Simulation summary

formula & space group & case & method & result \\
\hline
CaAl2Se4 & Cccm & at 300 K & r²SCAN+rVV10 & median speed of the phonons responsible for heat conduction along the easiest heat-flow direction 1.8 km/s; median lifetime of the phonons responsible for heat conduction along the easiest heat-flow direction 6.2 ps \\
CsCdAuS₂ & #67 & - & r²SCAN+rVV10 & phonon cutoff frequency 342 cm⁻¹; zone-center wavenumber νLO of the highest longitudinal mode 342 cm⁻¹; ⟨ωph⟩ 138 cm⁻¹; Debye temperature θD from the average phonon frequency 265 K; width of the widest forbidden frequency range between phonon bands 65 cm⁻¹; zero-point vibrational energy (ZPVE) 25.7 meV/atom \\
Y₂Se₃ & #70 & at a temperature of 600 K & r²SCAN+rVV10 & cubic-to-harmonic force ratio in percent at classical thermal displacements 25; percentage share of four-phonon interactions in the scattering of heat-conducting phonons 8; percentage contribution of tunneling to thermal conductivity 14 \\
CsNdHgSe₃ & #63 & at a temperature of 300 K & r²SCAN+rVV10 & median speed of the phonons responsible for heat conduction along the easiest heat-flow direction 1.2 km/s; median lifetime of the phonons responsible for heat conduction along the easiest heat-flow direction 7.8 ps \\
RbUO₃Cl & #11 & - & r2SCAN & constant-volume specific heat (Cv, 298 K) 0.311 J g⁻¹ K⁻¹ \\
ZnInAlTe₃Se & #1 & - & r²SCAN + spin-orbit coupling & undoped electrical conductivity over relaxation time at 900 K 0.00070 ×10¹⁸ per Ω m s \\
SrMn₆O₁₁ & #36 & at a temperature of 600 K & r²SCAN+U & phonon frequency below which 50% of the heat is carried for a grain size of 100 nm 81 cm⁻¹; phonon frequency below which 90% of the heat is carried for a grain size of 100 nm 304 cm⁻¹ \\
BaLaSi₄N₇ & #186 & - & r2SCAN & average on-site force constant of Ba 96 N/m; average on-site force constant of La 222 N/m; average on-site force constant of Si 506 N/m; average on-site force constant of N 336 N/m \\
CeVO₃ & #14 & - & r²SCAN+U and PBEsol+U & optical permittivity ε_opt 6.59; lattice contribution to the static dielectric constant 17.8; refraction index 2.57; birefringence 0.328; sub-bandgap reflectance 0.193; electronic polarizability 9.34 Å³ per formula unit \\
HoB2C2 & P4/mbm & - & HSE06 & intrinsic thermopower at 300 K -5 μV K⁻¹; intrinsic thermopower at 600 K -9 μV K⁻¹; intrinsic thermopower at 900 K -12 μV K⁻¹ \\
YbNiAl & #189 & - & r2SCAN & electron-phonon interaction constant λel-ph 0.34; relative contribution of the three lowest phonon branches to λ 17 %; superconducting critical temperature Tc 0.00 K; anisotropic superconducting transition temperature 0.14 K; Sommerfeld constant γ including the electron-phonon factor (1 + λ) 12 mJ/(K² mol of formula units); density of states at the Fermi level for both spins 1.23 per eV per atom \\
ZnIn₂GeO₆ & #146 & - & r2SCAN & maximum thickness-shear electromechanical coupling coefficient k² 7.8 %; maximum clamped-film piezoelectric constant e31,f 0.92 C/m²; max. energy harvesting FoM 6.5 GPa \\
AgGaSnSe₄ & #82 & - & r²SCAN and r²SCAN+rVV10 & refractive index n⊥ for polarisation normal to c 2.762; refractive index nc (E ∥ c) 2.781 \\
Ti₂O(PO₄)₂ & #12 & - & r2SCAN & vibrational Helmholtz energy A_vib at 50 K 93 meV/atom; vibrational Helmholtz energy A_vib at 100 K 92 meV/atom; vibrational Helmholtz energy A_vib at 200 K 86 meV/atom; vibrational Helmholtz energy A_vib at 298 K 74 meV/atom; vibrational Helmholtz energy A_vib at 600 K 6 meV/atom; vibrational Helmholtz energy A_vib at 1000 K -135 meV/atom \\
YRhGe & #62 & - & r2SCAN & electrical resistivity at 300 K 50 uOhm cm \\
IrPTe & P213 & - & HSE06 + spin-orbit coupling & undoped thermopower S at 900 K with relaxation time inversely proportional to the DOS -190 μV K⁻¹ \\